First-principles data

We ran r²SCAN on a (100) film of Ti2NbC (about 10 Å thick (on the ordered crystal's own axes)) and found that its density of states within about 0.2 eV of the Fermi level is 0.995 states/eV per atom.
When a neutral Co vacancy defect (v_Co) in AuCoO2 (P6_3/mmc, hexagonal) (32-site supercell) is calculated with PBEsol+SOC (remark: doubtful: the moment doesn't fit the electron count, so bands are partly filled on this k-mesh), the net spin moment of the cell is 2.454 μB, the largest spin moment on one atom is 0.418 μB and the largest orbital moment on one atom, in size is 0.040 μB.
When neutral N at an interstitial site (N_i) in ordered Mg0.5Zn0.5Pd (I4/mmm, tetragonal) (32-site supercell) is calculated with PBEsol, the density of states within about 0.4 eV of the Fermi level is 0.249 states/eV per atom.
We ran MS1 on the (110) surface of HfV2WN2 (P4mm) (8.7 Å film) and found that its work function is 3.68 eV.
When MnPt2Pd6 (C2/m, monoclinic) is calculated with HSE06 (remark: not the ground state; doubtful: it includes the strain energy of another functional's geometry), the formation energy is -0.30 eV/atom.
We ran HLE17 on a Sb-on-Te substitution (Sb_Te) in Ag2HgGeS2Te2 (Fmm2, orthorhombic) (1 in every 8 substituted) and found that its density of states within about 0.4 eV of the Fermi level is 0.132 states/eV per atom.
We ran PBEsol on neutral Ni on the Fe site (Ni_Fe) (site 3 of 3) in Fe3PtNi4 (Pmmm, orthorhombic) (relative to the pure elements, supercell of 32 atoms) and found that its formation energy is -0.06 eV.
We ran r²SCAN on BaRuV2O8 (P-3m1) and found that its density of states within about 0.4 eV of the Fermi level is 0.202 states/eV per atom, its spin polarisation near the Fermi level is -97.37 % and its largest spin moment on one atom is 1.215 μB.
We ran r2SCAN+rVV10 on a Bi-on-Ru substitution (Bi_Ru) in 6H-perovskite Ba3CaRu2O9 (1 in every 4 substituted) (remark: not the ground state) and found that its net spin moment of the cell is 7 μB and its largest spin moment on one atom is 1.641 μB.
We ran r2SCAN+SOC on ordered Cd0.6Hg0.4Se0.4Te0.6 (Cm, monoclinic) (remark: doubtful: the gap is so narrow that the bands may be crossed or inverted) and found that its calculated smallest direct gap is 0.121 eV.
When Al substituting for Pt in A15 Mo3Pt (Pm-3n) (1 in 8) is calculated with r²SCAN, the density of states within about 0.4 eV of the Fermi level is 0.901 states/eV per atom.
We ran r²SCAN on the (110) surface of HfTi4C5 (I4/m) (9.8 Å film) and found that its work function is 4.26 eV.